Relaxed structures from a DFT study of interstitial Pd inside the layer in free-standing monolayer 2H-MoSe2

They can include metastable forms and reference structures, such as a clean host or a free molecule. Learned potentials proposed many of the starting structures, and made any amorphous part.

A slab (Mo36PdSe72, charge -1, net moment 1 μB), relaxed in r2SCAN+rVV10:
109
Lattice="19.822 0 0 -9.911 17.1663 0 0 0 19" pbc="T T F"
Se 4.729 16.089 7.746
Se 6.649 1.913 7.847
Se 9.927 1.914 7.84
Se 13.222 1.897 7.846
Se 0.032 2.108 7.833
Se 4.979 4.801 7.849
Se 8.277 4.781 7.845
Se 11.576 4.773 7.848
Se 14.882 4.762 7.848
Se 1.695 4.918 7.795
Se -1.653 4.963 7.76
Se 6.623 7.645 7.841
Se 9.92 7.639 7.843
Se 13.215 7.635 7.842
Se -3.319 7.684 7.838
Se 0.013 7.701 7.84
Se 3.327 7.686 7.833
Se -4.951 10.497 7.834
Se -1.652 10.501 7.832
Se 1.635 10.496 7.829
Se 4.942 10.487 7.833
Se 8.253 10.497 7.845
Se 11.563 10.501 7.85
Se -6.551 13.329 7.829
Se -3.27 13.329 7.839
Se -0.014 13.333 7.829
Se 3.231 13.291 7.828
Se 6.536 13.314 7.843
Se -8.072 16.115 7.837
Se 8.077 16.124 7.814
Se -4.799 16.163 7.785
Se -1.614 16.198 7.831
Se 1.593 16.188 7.836
Se 16.575 1.82 7.926
Se 3.372 1.924 7.885
Se 9.908 13.364 7.852
Mo 9.906 -0.002 9.5
Pd 1.07 0.549 9.5
Mo 18.424 0.734 9.5
Mo 5.013 2.889 9.5
Mo 8.292 2.871 9.5
Mo 11.577 2.857 9.5
Mo 14.866 2.853 9.5
Mo 1.74 3.13 9.5
Mo -1.637 3.244 9.5
Mo 6.629 5.747 9.5
Mo 9.926 5.733 9.5
Mo 13.232 5.727 9.5
Mo -3.303 5.792 9.5
Mo 0.021 5.814 9.5
Mo 3.319 5.808 9.5
Mo -4.964 8.607 9.5
Mo -1.653 8.619 9.5
Mo 1.666 8.624 9.5
Mo 4.969 8.606 9.5
Mo 8.268 8.593 9.5
Mo 11.568 8.588 9.5
Mo -6.579 11.442 9.5
Mo -3.293 11.433 9.5
Mo -0.008 11.443 9.5
Mo 3.273 11.415 9.5
Mo 6.57 11.426 9.5
Mo 9.901 11.453 9.5
Mo 4.834 14.249 9.5
Mo 8.191 14.231 9.5
Mo 11.621 14.196 9.5
Mo -4.888 14.296 9.5
Mo -1.63 14.293 9.5
Mo 1.613 14.274 9.5
Mo 6.233 16.88 9.5
Mo -6.324 17.064 9.5
Mo -3.229 17.139 9.5
Mo 3.227 17.126 9.5
Se 16.575 1.821 11.074
Se 3.372 1.924 11.115
Se 9.908 13.364 11.147
Se 6.649 1.913 11.153
Se 9.927 1.914 11.16
Se 13.222 1.897 11.154
Se 0.032 2.108 11.167
Se 4.979 4.801 11.151
Se 8.277 4.781 11.155
Se 11.576 4.773 11.152
Se 14.882 4.762 11.152
Se 1.695 4.918 11.205
Se -1.653 4.963 11.24
Se 6.623 7.645 11.159
Se 9.92 7.639 11.157
Se 13.215 7.635 11.157
Se -3.319 7.684 11.162
Se 0.013 7.701 11.16
Se 3.327 7.686 11.167
Se -4.951 10.497 11.166
Se -1.652 10.501 11.168
Se 1.635 10.496 11.171
Se 4.942 10.487 11.167
Se 8.253 10.497 11.155
Se 11.563 10.501 11.15
Se -6.551 13.329 11.171
Se -3.27 13.329 11.161
Se -0.014 13.333 11.17
Se 3.231 13.29 11.172
Se 6.536 13.314 11.157
Se -8.071 16.115 11.163
Se 8.077 16.124 11.186
Se -4.799 16.163 11.215
Se -1.614 16.198 11.169
Se 1.593 16.188 11.164
Se 4.729 16.089 11.254

A slab (Mo36PdSe72, charge -1, net moment 3 μB), relaxed in r2SCAN+rVV10:
109
Lattice="19.822 0 0 -9.911 17.1663 0 0 0 19" pbc="T T F"
Se -1.646 5.038 7.439
Se 4.726 16.073 7.439
Se 13.197 1.891 7.536
Se 16.6 1.86 7.536
Se 0.042 2.156 7.513
Se 14.872 4.793 7.536
Se 8.066 16.052 7.514
Se 9.882 1.911 7.6
Se 8.249 4.769 7.634
Se 11.553 4.775 7.587
Se 1.693 4.854 7.611
Se 3.326 7.645 7.629
Se 6.618 7.624 7.647
Se 9.906 7.64 7.634
Se -3.323 7.724 7.568
Se 0.025 7.726 7.584
Se 13.197 7.654 7.6
Se -4.965 10.524 7.628
Se -1.663 10.53 7.599
Se 1.641 10.497 7.599
Se 4.953 10.463 7.629
Se -0.04 13.342 7.599
Se 3.233 13.282 7.585
Se 6.552 13.273 7.609
Se -1.684 16.205 7.628
Se 1.561 16.183 7.568
Se 6.582 1.904 7.675
Se 4.954 4.741 7.676
Se 8.282 10.507 7.676
Se 11.554 10.516 7.675
Se -3.318 13.36 7.66
Se 3.295 1.803 7.791
Se -6.598 13.368 7.772
Se 9.998 13.415 7.792
Se -4.965 16.198 7.773
Se -8.244 16.206 7.982
Mo 18.454 0.79 9.079
Mo 14.876 2.856 9.15
Mo -1.611 3.286 9.137
Mo 6.259 16.918 9.137
Mo 11.572 2.849 9.224
Mo 13.23 5.721 9.224
Mo -3.294 5.811 9.198
Mo -0.005 5.836 9.234
Mo -1.654 8.633 9.246
Mo 1.608 14.282 9.246
Mo 4.854 14.253 9.234
Mo 3.232 17.114 9.199
Mo 8.266 2.864 9.293
Mo 1.695 3.011 9.305
Mo 6.614 5.722 9.307
Mo 9.919 5.718 9.272
Mo 3.311 5.767 9.305
Mo -4.962 8.603 9.256
Mo 1.662 8.621 9.271
Mo 4.958 8.582 9.298
Mo 8.263 8.579 9.307
Mo 11.564 8.577 9.293
Mo -6.579 11.402 9.341
Mo -3.29 11.442 9.295
Mo -0.007 11.449 9.266
Mo 3.276 11.416 9.271
Mo 6.572 11.416 9.305
Mo 8.148 14.192 9.304
Mo -1.643 14.296 9.295
Mo -3.251 17.163 9.34
Mo -0.02 17.163 9.256
Mo 4.965 2.856 9.365
Mo 9.921 11.44 9.364
Mo -4.887 14.267 9.4
Mo -8.128 14.263 9.557
Mo -6.503 17.078 9.558
Pd -9.309 16.826 10.079
Se 16.623 1.847 10.694
Se 13.261 1.892 10.836
Se 14.904 4.736 10.836
Se 9.948 1.91 10.912
Se -0.027 2.049 10.894
Se 11.598 4.749 10.89
Se 8.284 4.77 10.947
Se -1.667 4.955 10.934
Se 9.922 7.609 10.947
Se 13.231 7.597 10.912
Se -3.31 7.664 10.896
Se -0.002 7.7 10.915
Se -1.637 10.491 10.936
Se 1.636 10.5 10.939
Se 0.007 13.339 10.936
Se 3.241 13.318 10.915
Se 4.786 16.132 10.935
Se 1.619 16.201 10.896
Se 8.128 16.165 10.891
Se 6.649 1.922 10.991
Se 3.292 1.959 11.043
Se 4.959 4.798 10.977
Se 1.629 4.88 10.961
Se 6.612 7.628 10.961
Se 3.3 7.664 10.956
Se -4.915 10.445 10.963
Se 11.571 10.449 10.991
Se 4.924 10.477 10.955
Se 8.236 10.475 10.976
Se -3.22 13.304 10.999
Se 6.498 13.315 10.963
Se 9.862 13.339 11.041
Se -1.591 16.201 10.963
Se -6.46 13.195 11.081
Se -4.745 16.165 11.081
Se -7.707 15.895 11.561

A slab (Mo36PdSe72, charge -1, net moment 1 μB), relaxed in HSE06:
109
Lattice="19.6876 0 0 -9.8438 17.05 0 0 0 19" pbc="T T F"
Se 9.856 1.895 7.848
Se 0.018 2.103 7.848
Se -1.647 4.934 7.769
Se 1.679 4.883 7.803
Se -3.299 7.628 7.845
Se 0.012 7.645 7.846
Se 3.303 7.627 7.841
Se 6.577 7.588 7.849
Se -4.912 10.415 7.841
Se -1.639 10.422 7.84
Se 1.624 10.418 7.836
Se 4.906 10.407 7.84
Se -6.491 13.22 7.831
Se -3.241 13.228 7.846
Se -0.012 13.234 7.837
Se 3.206 13.193 7.835
Se 6.479 13.211 7.842
Se -7.991 15.987 7.841
Se -4.756 16.041 7.795
Se 4.691 15.973 7.754
Se 8.011 16.008 7.829
Se -1.599 16.079 7.838
Se 1.581 16.072 7.843
Se 16.461 1.809 7.932
Se 3.347 1.9 7.898
Se 6.602 1.892 7.856
Se 13.126 1.88 7.854
Se 8.216 4.744 7.853
Se 11.492 4.737 7.855
Se 14.773 4.728 7.857
Se 4.942 4.762 7.857
Se 9.849 7.583 7.851
Se 13.122 7.579 7.85
Se 8.196 10.423 7.854
Se 11.486 10.424 7.858
Se 9.842 13.273 7.867
Pd 1.065 0.53 9.501
Mo 18.292 0.733 9.5
Mo 8.234 2.846 9.501
Mo 11.494 2.834 9.501
Mo 14.757 2.831 9.5
Mo 4.977 2.863 9.501
Mo 1.725 3.106 9.501
Mo -1.632 3.224 9.5
Mo 6.581 5.703 9.501
Mo 9.854 5.69 9.501
Mo 13.136 5.684 9.501
Mo -3.288 5.75 9.501
Mo 0.016 5.775 9.501
Mo 3.295 5.763 9.501
Mo -4.93 8.541 9.501
Mo 4.933 8.54 9.501
Mo 8.209 8.53 9.501
Mo 11.487 8.524 9.501
Mo -1.642 8.554 9.501
Mo 1.654 8.559 9.501
Mo -6.527 11.35 9.501
Mo -3.266 11.346 9.501
Mo 3.25 11.331 9.5
Mo 6.52 11.342 9.5
Mo -0.006 11.357 9.501
Mo 9.837 11.368 9.501
Mo -8.113 14.086 9.501
Mo 4.795 14.145 9.5
Mo 8.108 14.116 9.5
Mo -4.845 14.183 9.501
Mo -1.614 14.187 9.501
Mo 1.601 14.17 9.501
Mo 6.185 16.762 9.5
Mo -6.269 16.94 9.501
Mo -3.199 17.013 9.501
Mo -0.005 17.042 9.501
Mo 3.201 17.008 9.5
Se 16.461 1.808 11.068
Se 3.347 1.9 11.105
Se 6.602 1.892 11.146
Se 13.126 1.88 11.146
Se 8.217 4.744 11.149
Se 11.492 4.737 11.146
Se 14.773 4.728 11.144
Se 4.942 4.762 11.145
Se 8.196 10.423 11.147
Se 11.486 10.424 11.144
Se 9.841 13.273 11.134
Se 9.856 1.895 11.153
Se 0.017 2.103 11.154
Se -1.648 4.934 11.232
Se 1.679 4.883 11.199
Se -3.299 7.628 11.156
Se 0.012 7.645 11.156
Se 3.303 7.627 11.161
Se 6.577 7.588 11.153
Se 9.849 7.583 11.151
Se 13.122 7.579 11.151
Se -4.912 10.415 11.161
Se -1.638 10.422 11.162
Se 1.624 10.418 11.165
Se 4.906 10.407 11.161
Se -6.491 13.22 11.171
Se -3.241 13.228 11.156
Se -0.011 13.234 11.165
Se 3.207 13.193 11.165
Se 6.479 13.212 11.159
Se -7.991 15.987 11.162
Se -4.755 16.041 11.207
Se 4.692 15.973 11.246
Se 8.013 16.009 11.17
Se -1.599 16.079 11.164
Se 1.581 16.072 11.158

A slab (Mo36PdSe72, charge -1, net moment 1 μB), relaxed in HSE06:
109
Lattice="19.6876 0 0 -9.8438 17.05 0 0 0 19" pbc="T T F"
Se 0.117 2.267 7.391
Se 8.002 15.841 7.421
Se 13.133 1.869 7.519
Se 11.469 4.73 7.546
Se 14.783 4.732 7.502
Se -1.622 4.941 7.466
Se -3.283 7.648 7.529
Se 13.113 7.588 7.549
Se 4.803 16.003 7.501
Se 16.547 1.809 7.551
Se 9.814 1.889 7.578
Se 8.183 4.726 7.614
Se 1.702 4.823 7.649
Se 3.303 7.592 7.633
Se 6.561 7.564 7.639
Se 9.83 7.575 7.601
Se 0.033 7.653 7.573
Se -4.924 10.448 7.574
Se 1.643 10.429 7.597
Se 4.917 10.388 7.631
Se 11.47 10.428 7.629
Se -1.64 10.458 7.571
Se 3.244 13.216 7.59
Se 6.503 13.159 7.607
Se -3.307 13.288 7.629
Se -0.024 13.264 7.586
Se -1.69 16.104 7.612
Se 1.593 16.083 7.565
Se 6.518 1.89 7.67
Se 4.917 4.706 7.68
Se 8.215 10.416 7.656
Se -6.575 13.294 7.716
Se 3.26 1.799 7.817
Se 9.921 13.277 7.759
Se -5.038 16.122 7.796
Se -8.451 16.214 8.092
Mo 18.834 0.545 8.815
Mo 14.802 2.821 9.135
Mo -1.584 3.123 9.13
Mo 11.501 2.828 9.186
Mo -3.286 5.747 9.158
Mo 9.853 5.668 9.233
Mo 13.141 5.668 9.169
Mo -0.009 5.787 9.228
Mo -4.921 8.533 9.195
Mo 11.492 8.502 9.239
Mo -1.639 8.565 9.21
Mo -3.272 11.366 9.243
Mo -0.004 11.376 9.24
Mo 1.618 14.196 9.232
Mo 4.86 14.169 9.239
Mo 6.415 16.869 9.158
Mo -0.012 17.045 9.229
Mo 3.254 17.027 9.19
Mo 8.21 2.838 9.268
Mo 1.654 2.961 9.324
Mo 3.303 5.736 9.313
Mo 6.572 5.677 9.294
Mo 4.924 8.52 9.293
Mo 8.206 8.506 9.28
Mo 1.647 8.559 9.262
Mo -6.534 11.317 9.274
Mo 6.531 11.325 9.296
Mo 9.853 11.33 9.326
Mo 3.264 11.351 9.265
Mo 8.1 14.079 9.281
Mo -1.637 14.205 9.261
Mo -3.26 17.046 9.32
Mo 4.926 2.842 9.37
Mo -4.887 14.17 9.36
Mo -8.1 14.116 9.517
Mo -6.552 17.007 9.604
Se 16.477 1.865 10.704
Pd -9.306 17.004 10.733
Se 13.177 1.898 10.808
Se 11.527 4.714 10.84
Se 14.79 4.704 10.79
Se 13.152 7.536 10.846
Se -3.293 7.6 10.839
Se 9.89 1.893 10.873
Se -0.1 2.22 10.913
Se 8.241 4.73 10.914
Se -1.69 4.886 10.873
Se 1.623 4.866 10.943
Se 9.869 7.546 10.898
Se -0.019 7.644 10.893
Se 3.274 7.624 10.949
Se 6.575 7.571 10.94
Se -4.885 10.365 10.892
Se -1.638 10.421 10.886
Se 1.62 10.438 10.914
Se 4.892 10.405 10.942
Se 8.193 10.382 10.948
Se 11.511 10.357 10.93
Se -3.215 13.215 10.944
Se 6.472 13.211 10.948
Se 0.005 13.259 10.9
Se 3.238 13.25 10.902
Se 8.093 16.029 10.868
Se -1.591 16.093 10.922
Se 1.634 16.107 10.865
Se 4.837 16.074 10.895
Se 6.612 1.898 10.968
Se 4.941 4.772 10.974
Se -6.427 13.074 11.03
Se 9.777 13.214 11.001
Se -4.754 16.051 11.049
Se 3.279 1.977 11.064
Se -7.627 15.667 11.609

A slab (Mo36PdSe72, charge -1, net moment 3 μB), relaxed in HSE06:
109
Lattice="19.6876 0 0 -9.8438 17.05 0 0 0 19" pbc="T T F"
Se -1.626 5.019 7.448
Se 4.685 15.949 7.448
Se 16.497 1.842 7.536
Se 13.109 1.859 7.547
Se 0.041 2.162 7.525
Se 14.788 4.768 7.547
Se 7.992 15.933 7.525
Se 9.817 1.893 7.606
Se 8.201 4.731 7.641
Se 11.486 4.736 7.593
Se 1.694 4.834 7.608
Se 3.31 7.596 7.635
Se 9.847 7.582 7.641
Se 13.113 7.602 7.606
Se -3.295 7.688 7.568
Se 0.03 7.679 7.594
Se 1.631 10.425 7.606
Se 4.921 10.385 7.635
Se -4.932 10.457 7.637
Se -1.651 10.464 7.606
Se -0.043 13.248 7.606
Se 3.209 13.185 7.594
Se 6.505 13.167 7.608
Se -1.678 16.093 7.637
Se 1.538 16.06 7.568
Se 6.538 1.889 7.683
Se 4.929 4.708 7.684
Se 6.58 7.568 7.653
Se 8.231 10.428 7.684
Se 11.477 10.444 7.683
Se -3.297 13.27 7.668
Se 3.273 1.782 7.809
Se -6.553 13.278 7.785
Se 9.937 13.325 7.809
Se -4.932 16.086 7.785
Se -8.183 16.091 8
Mo 18.337 0.78 9.07
Mo 14.777 2.835 9.148
Mo -1.606 3.273 9.136
Mo 6.207 16.804 9.136
Mo 11.497 2.822 9.222
Mo 13.149 5.683 9.222
Mo -3.249 5.8 9.196
Mo 0.01 5.8 9.235
Mo -1.642 8.582 9.246
Mo 4.826 14.141 9.235
Mo 1.591 14.181 9.246
Mo 3.197 16.964 9.196
Mo 8.214 2.84 9.293
Mo 1.687 3.02 9.303
Mo 3.298 5.733 9.304
Mo 6.577 5.68 9.306
Mo 9.862 5.673 9.271
Mo -4.924 8.548 9.256
Mo 4.931 8.52 9.297
Mo 8.213 8.514 9.306
Mo 11.491 8.517 9.293
Mo 1.657 8.564 9.271
Mo -6.534 11.325 9.344
Mo 3.255 11.333 9.271
Mo 6.528 11.328 9.304
Mo -3.267 11.367 9.296
Mo -0.006 11.37 9.267
Mo 8.072 14.08 9.303
Mo -1.634 14.196 9.296
Mo -3.231 17.046 9.344
Mo -0.021 17.041 9.256
Mo 4.936 2.837 9.366
Mo 9.855 11.357 9.366
Mo -4.85 14.167 9.405
Mo -8.066 14.165 9.568
Mo -6.456 16.953 9.568
Pd -9.255 16.711 10.095
Se 16.529 1.824 10.679
Se 13.175 1.863 10.822
Se 14.819 4.709 10.822
Se 9.886 1.892 10.904
Se -0.041 2.072 10.87
Se 8.237 4.734 10.938
Se 11.532 4.709 10.88
Se -1.651 4.939 10.921
Se 9.863 7.55 10.938
Se 13.148 7.543 10.904
Se -3.283 7.626 10.894
Se 3.284 7.615 10.948
Se 0.002 7.653 10.907
Se -1.624 10.423 10.931
Se 1.626 10.428 10.932
Se 4.892 10.398 10.948
Se 0.005 13.245 10.931
Se 3.217 13.222 10.906
Se 4.742 16.01 10.921
Se 8.029 16.05 10.87
Se 1.598 16.08 10.894
Se 3.269 1.949 11.035
Se 6.607 1.909 10.985
Se 4.933 4.766 10.969
Se 1.628 4.863 10.96
Se 6.574 7.571 10.954
Se -4.88 10.374 10.957
Se 8.183 10.395 10.969
Se 11.494 10.373 10.985
Se -3.195 13.211 10.996
Se 6.446 13.209 10.96
Se 9.791 13.245 11.035
Se -1.58 16.09 10.957
Se -6.409 13.098 11.08
Se -4.704 16.051 11.08
Se -7.639 15.777 11.552

A slab (Mo36PdSe72, charge -1, net moment 1 μB), relaxed in HSE06:
109
Lattice="19.6876 0 0 -9.8438 17.05 0 0 0 19" pbc="T T F"
Se -1.631 5.018 7.448
Se 4.682 15.953 7.449
Se 16.493 1.844 7.536
Se 13.107 1.863 7.544
Se 0.04 2.167 7.519
Se 14.784 4.767 7.544
Se 7.986 15.932 7.519
Se 9.815 1.894 7.606
Se 8.198 4.732 7.641
Se 11.482 4.737 7.592
Se 1.694 4.831 7.612
Se 3.309 7.596 7.636
Se 9.845 7.584 7.641
Se 13.111 7.603 7.606
Se -3.297 7.688 7.567
Se 0.029 7.677 7.594
Se 1.632 10.425 7.606
Se 4.92 10.386 7.636
Se -4.932 10.457 7.636
Se -1.65 10.463 7.606
Se -0.042 13.248 7.606
Se 3.21 13.186 7.594
Se 6.507 13.168 7.612
Se -1.677 16.093 7.636
Se 1.538 16.061 7.567
Se 6.535 1.889 7.683
Se 4.927 4.707 7.684
Se 6.578 7.569 7.654
Se 8.231 10.43 7.684
Se 11.475 10.446 7.683
Se -3.295 13.269 7.666
Se 3.271 1.778 7.81
Se -6.551 13.278 7.785
Se 9.939 13.328 7.809
Se -4.93 16.085 7.785
Se -8.17 16.084 7.988
Mo 18.348 0.773 9.064
Mo 14.779 2.834 9.145
Mo -1.609 3.266 9.133
Mo 6.21 16.811 9.133
Mo 11.495 2.824 9.221
Mo 13.146 5.683 9.221
Mo -3.255 5.799 9.194
Mo 0.008 5.799 9.235
Mo -1.642 8.58 9.245
Mo 4.826 14.144 9.235
Mo 1.592 14.182 9.245
Mo 3.194 16.97 9.195
Mo 8.212 2.841 9.293
Mo 1.679 3.01 9.302
Mo 3.297 5.732 9.305
Mo 6.575 5.68 9.307
Mo 9.859 5.675 9.271
Mo -4.925 8.548 9.255
Mo 4.93 8.52 9.298
Mo 8.212 8.516 9.307
Mo 11.489 8.518 9.293
Mo 1.655 8.564 9.271
Mo -6.534 11.325 9.343
Mo 3.255 11.334 9.271
Mo 6.529 11.329 9.305
Mo -3.267 11.367 9.296
Mo -0.006 11.37 9.267
Mo 8.076 14.091 9.302
Mo -1.633 14.196 9.296
Mo -3.23 17.047 9.344
Mo -0.021 17.041 9.255
Mo 4.931 2.837 9.366
Mo 9.853 11.361 9.366
Mo -4.848 14.166 9.404
Mo -8.064 14.167 9.567
Mo -6.457 16.949 9.567
Pd -9.249 16.708 10.092
Se 16.527 1.825 10.674
Se 13.175 1.867 10.821
Se 14.815 4.707 10.821
Se 9.884 1.893 10.903
Se -0.047 2.074 10.872
Se 8.235 4.734 10.939
Se 11.53 4.71 10.88
Se -1.656 4.937 10.917
Se 13.147 7.543 10.903
Se -3.284 7.624 10.893
Se 3.283 7.614 10.949
Se 9.861 7.551 10.939
Se 0.001 7.651 10.906
Se -1.624 10.422 10.93
Se 1.626 10.428 10.933
Se 4.891 10.4 10.949
Se 0.007 13.246 10.93
Se 3.218 13.224 10.907
Se 4.74 16.015 10.918
Se 1.599 16.082 10.893
Se 8.024 16.053 10.872
Se 3.266 1.944 11.034
Se 6.605 1.91 10.985
Se 4.931 4.765 10.971
Se 1.627 4.86 10.956
Se 6.573 7.572 10.955
Se -4.88 10.373 10.956
Se 8.183 10.397 10.971
Se 11.493 10.375 10.985
Se -3.193 13.21 10.996
Se 6.449 13.211 10.956
Se 9.793 13.25 11.034
Se -1.579 16.09 10.957
Se -6.406 13.097 11.078
Se -4.701 16.05 11.079
Se -7.636 15.775 11.552

A slab (Mo36PdSe72, charge -2), relaxed in r2SCAN+rVV10:
109
Lattice="19.822 0 0 -9.911 17.1663 0 0 0 19" pbc="T T F"
Se -7.877 15.876 7.567
Se -0.089 2.311 7.805
Se -4.722 16.115 7.818
Se 3.313 1.93 7.888
Se 6.645 1.905 7.941
Se 1.655 4.976 7.93
Se -6.489 13.226 7.895
Se 9.876 13.313 7.911
Se 4.78 16.12 7.937
Se 8.107 16.128 7.948
Se 9.94 1.907 8.003
Se 13.245 1.902 8.041
Se 4.951 4.811 7.96
Se 8.269 4.773 7.99
Se 11.58 4.763 8.027
Se -1.695 5.02 7.962
Se 6.607 7.637 7.991
Se 9.915 7.621 8.001
Se 13.223 7.621 8.025
Se -3.32 7.702 8.033
Se 0 7.732 8.019
Se 3.31 7.702 7.99
Se -4.922 10.467 7.993
Se -1.633 10.504 8.013
Se 1.642 10.513 8.007
Se 4.934 10.488 7.994
Se 8.237 10.472 7.981
Se 11.573 10.463 7.982
Se -3.222 13.298 7.965
Se 0.017 13.337 8.002
Se 3.252 13.311 8.007
Se 6.525 13.307 7.973
Se -1.577 16.189 7.97
Se 1.629 16.197 8.018
Se 16.604 1.839 8.125
Se 14.885 4.762 8.052
Pd 1.11 0.56 8.852
Mo -6.361 17.017 9.411
Mo -8.181 14.184 9.463
Mo 18.555 0.78 9.614
Mo 4.963 2.862 9.558
Mo 8.268 2.856 9.633
Mo 1.659 3.107 9.555
Mo 6.604 5.727 9.635
Mo 3.3 5.803 9.632
Mo 8.257 8.578 9.648
Mo -6.565 11.415 9.628
Mo 6.574 11.427 9.645
Mo 9.905 11.438 9.606
Mo 8.202 14.216 9.595
Mo -4.878 14.277 9.568
Mo -1.622 14.293 9.649
Mo -3.245 17.129 9.589
Mo 11.574 2.852 9.679
Mo 14.88 2.852 9.71
Mo -1.653 3.277 9.698
Mo 9.911 5.719 9.66
Mo 13.223 5.722 9.689
Mo -3.322 5.83 9.706
Mo -0.001 5.848 9.672
Mo -4.963 8.613 9.687
Mo -1.653 8.639 9.694
Mo 1.666 8.639 9.676
Mo 4.961 8.601 9.657
Mo 11.561 8.576 9.658
Mo -3.284 11.436 9.663
Mo 3.286 11.427 9.673
Mo 0.004 11.456 9.681
Mo 1.632 14.285 9.679
Mo 4.872 14.263 9.666
Mo 6.314 16.918 9.672
Mo 3.257 17.134 9.69
Mo 0.002 17.163 9.664
Se -8.246 16.22 10.921
Se 3.277 1.827 11.096
Se 6.577 1.895 11.245
Se -6.591 13.369 11.218
Se 9.962 13.389 11.197
Se -4.91 16.176 11.236
Se 16.605 1.834 11.262
Se 9.895 1.911 11.316
Se 13.221 1.899 11.348
Se 0.001 2.17 11.281
Se 4.941 4.738 11.258
Se 8.242 4.758 11.296
Se 11.554 4.767 11.329
Se 1.679 4.868 11.315
Se 6.611 7.621 11.304
Se 9.903 7.631 11.313
Se 13.199 7.642 11.335
Se 0.022 7.717 11.346
Se 3.325 7.663 11.321
Se -4.958 10.522 11.333
Se 1.651 10.511 11.349
Se 4.959 10.486 11.325
Se 8.267 10.501 11.286
Se 11.556 10.51 11.282
Se 3.265 13.309 11.341
Se 6.586 13.323 11.299
Se -3.296 13.358 11.291
Se -0.012 13.355 11.341
Se 8.185 16.139 11.272
Se -1.656 16.209 11.302
Se 1.605 16.199 11.342
Se 14.869 4.771 11.354
Se -1.668 5.007 11.433
Se -3.325 7.717 11.366
Se -1.649 10.529 11.351
Se 4.796 16.107 11.421

A slab (Mo36PdSe72, charge -2, net moment 2 μB), relaxed in r2SCAN+rVV10:
109
Lattice="19.822 0 0 -9.911 17.1663 0 0 0 19" pbc="T T F"
Se -7.926 15.864 7.574
Se -0.128 2.377 7.81
Se -4.745 16.111 7.817
Se 3.286 1.919 7.884
Se 6.631 1.903 7.948
Se 1.653 5.001 7.919
Se -6.508 13.228 7.906
Se 9.871 13.275 7.907
Se 4.783 16.106 7.915
Se 9.939 1.906 8
Se 13.25 1.891 8.032
Se 4.951 4.8 7.964
Se 8.273 4.767 7.993
Se 11.591 4.758 8.03
Se -1.7 5.07 7.952
Se 6.611 7.629 7.993
Se 9.922 7.611 8.009
Se 13.227 7.619 8.035
Se -3.326 7.733 8.032
Se 3.313 7.703 7.994
Se -0.003 7.755 8.02
Se -4.932 10.479 8.004
Se -1.641 10.52 8.015
Se 1.641 10.517 8.005
Se 4.938 10.483 7.99
Se 8.243 10.455 7.987
Se 11.58 10.452 7.995
Se -3.236 13.303 7.972
Se 0.006 13.34 7.997
Se 3.25 13.307 8
Se 6.534 13.297 7.96
Se 8.151 16.127 7.966
Se -1.591 16.191 7.972
Se 1.62 16.191 8.005
Se 16.618 1.836 8.096
Se 14.9 4.768 8.057
Pd 1.176 0.656 8.794
Mo -6.358 17.002 9.433
Mo 11.61 14.163 9.47
Mo 18.542 0.808 9.606
Mo 8.264 2.85 9.633
Mo 4.955 2.86 9.573
Mo 1.646 3.155 9.559
Mo 6.604 5.719 9.637
Mo 3.304 5.801 9.634
Mo -6.57 11.42 9.646
Mo 6.578 11.42 9.641
Mo 9.908 11.42 9.617
Mo 8.218 14.181 9.589
Mo -4.891 14.282 9.577
Mo -1.629 14.296 9.649
Mo 6.316 16.908 9.647
Mo -3.261 17.128 9.595
Mo 11.58 2.842 9.675
Mo 14.891 2.838 9.695
Mo -1.665 3.319 9.675
Mo 9.917 5.709 9.665
Mo 13.232 5.718 9.694
Mo -3.303 5.868 9.703
Mo 0.003 5.868 9.67
Mo -4.966 8.626 9.698
Mo 1.666 8.647 9.676
Mo 4.966 8.599 9.657
Mo 8.259 8.564 9.654
Mo 11.564 8.567 9.67
Mo -1.66 8.661 9.697
Mo -3.29 11.445 9.671
Mo 3.289 11.426 9.667
Mo 0.002 11.464 9.68
Mo 1.624 14.286 9.67
Mo 4.88 14.256 9.651
Mo 3.259 17.107 9.672
Mo -0.001 17.16 9.658
Se -8.341 16.277 10.806
Se 3.254 1.839 11.106
Se 16.645 1.811 11.245
Se 6.574 1.891 11.248
Se -6.605 13.38 11.232
Se 9.947 13.366 11.217
Se 8.19 16.126 11.243
Se 9.899 1.906 11.313
Se 13.236 1.879 11.333
Se -0.01 2.21 11.266
Se 4.94 4.738 11.263
Se 8.245 4.749 11.298
Se 11.566 4.753 11.329
Se 14.893 4.762 11.342
Se 1.676 4.894 11.33
Se 6.611 7.612 11.308
Se 9.905 7.617 11.321
Se 13.204 7.632 11.344
Se 0.019 7.735 11.346
Se 3.327 7.668 11.32
Se -4.96 10.53 11.347
Se 1.653 10.519 11.347
Se 4.96 10.486 11.322
Se 8.261 10.487 11.29
Se 11.559 10.498 11.297
Se 3.267 13.312 11.328
Se 6.587 13.317 11.292
Se -3.301 13.364 11.297
Se -0.013 13.361 11.339
Se -4.912 16.173 11.256
Se -1.657 16.212 11.3
Se 1.606 16.194 11.331
Se -1.666 5.031 11.426
Se -3.324 7.738 11.375
Se -1.649 10.544 11.356
Se 4.804 16.098 11.401
